crystal	space group	functional	result
Pd₄GeSi	P4mm	GGA-PBEsol	stiffness matrix element C33 330.2 GPa; stiffness matrix element C44 41.28 GPa; ħω_p (directional average) 3.188 eV; intraband plasma frequency ωp (E ∥ ab) 3.284 eV; c-axis Drude plasma frequency 2.987 eV; (ρλ)_avg over directions 32.40 10⁻¹⁶ Ω m²
MgScZr	P3m1	HSE06 hybrid DFT	stiffness matrix element C33 142.9 GPa; stiffness matrix element C44 31.06 GPa; polycrystalline Poisson's ratio ν (Hill average) 0.246; polycrystalline longitudinal sound velocity 5.365 km s⁻¹; shear sound speed (polycrystalline) 3.115 km s⁻¹; Debye temperature ΘD from the average sound velocity 357.0 K
CdYAl	P6₃/mmc	GGA-PBEsol	stiffness matrix element C33 87.99 GPa; stiffness matrix element C44 55.32 GPa; polycrystalline Poisson's ratio ν (Hill average) 0.233; polycrystalline longitudinal sound velocity 4.859 km s⁻¹; shear sound speed (polycrystalline) 2.868 km s⁻¹; Debye temperature ΘD from the average sound velocity 337.1 K
CaNiCuSi₂	I4̄m2	HSE12s	stiffness matrix element C33 172.1 GPa; stiffness matrix element C44 57.84 GPa; polycrystalline Poisson's ratio ν (Hill average) 0.276; polycrystalline longitudinal sound velocity 6.197 km s⁻¹; shear sound speed (polycrystalline) 3.448 km s⁻¹; Debye temperature ΘD from the average sound velocity 456.5 K
Li₂LaInO₄	I4̄2m	GGA-PBEsol	stiffness matrix element C33 97.79 GPa; stiffness matrix element C44 25.15 GPa; polycrystalline Poisson's ratio ν (Hill average) 0.342; polycrystalline longitudinal sound velocity 4.955 km s⁻¹; shear sound speed (polycrystalline) 2.428 km s⁻¹; Debye temperature ΘD from the average sound velocity 351.4 K
Zr₂VC₂N	P3̄m1	GGA-PBEsol	stiffness matrix element C33 505.9 GPa; stiffness matrix element C44 209.3 GPa; ħω_p (directional average) 3.376 eV; intraband plasma frequency ωp (E ∥ ab) 3.714 eV; c-axis Drude plasma frequency 2.570 eV; (ρλ)_avg over directions 21.00 10⁻¹⁶ Ω m²
V₄InC₂Sb	P6̄m2	GGA-PBEsol	stiffness matrix element C33 269.9 GPa; stiffness matrix element C44 88.11 GPa; polycrystalline Poisson's ratio ν (Hill average) 0.275; polycrystalline longitudinal sound velocity 5.864 km s⁻¹; shear sound speed (polycrystalline) 3.268 km s⁻¹; Debye temperature ΘD from the average sound velocity 459.3 K
LaScNi₂Al₂	P3̄m1	GGA-PBEsol	stiffness matrix element C33 103.7 GPa; stiffness matrix element C44 6.95 GPa; ħω_p (directional average) 3.325 eV; intraband plasma frequency ωp (E ∥ ab) 3.535 eV; c-axis Drude plasma frequency 2.858 eV; (ρλ)_avg over directions 17.00 10⁻¹⁶ Ω m²
TlPF₆	R3̄	GGA-PBEsol	stiffness matrix element C33 38.77 GPa; stiffness matrix element C44 4.29 GPa; polycrystalline longitudinal sound velocity 2.124 km s⁻¹; shear sound speed (polycrystalline) 1.103 km s⁻¹; Debye temperature ΘD from the average sound velocity 149.3 K
Ge₃Si₂C	I4̄m2	GFN1-xTB (tight binding)	stiffness matrix element C33 141.0 GPa; stiffness matrix element C44 44.95 GPa; polycrystalline Poisson's ratio ν (Hill average) 0.314; Vickers hardness (empirical model) 6.127 GPa; polycrystalline longitudinal sound velocity 6.097 km s⁻¹; shear sound speed (polycrystalline) 3.177 km s⁻¹
NaCaLaBr₆	P3	HSE06 hybrid DFT	stiffness matrix element C33 45.61 GPa; stiffness matrix element C44 19.26 GPa; polycrystalline Poisson's ratio ν (Hill average) 0.320; polycrystalline longitudinal sound velocity 3.380 km s⁻¹; shear sound speed (polycrystalline) 1.738 km s⁻¹; Debye temperature ΘD from the average sound velocity 190.0 K
BeZnSnSiAs₄	I4̄	GGA-PBEsol	stiffness matrix element C33 111.4 GPa; stiffness matrix element C44 53.26 GPa; maximum phonon frequency at Γ (simulation cell) 489.3 cm-1; excess enthalpy over a mechanical mixture of I4̄ Be₂SnSiAs₄ and I4̄ Zn₂SnSiAs₄ 18.51 meV/atom; polycrystalline Poisson's ratio ν (Hill average) 0.251; polycrystalline longitudinal sound velocity 5.032 km s⁻¹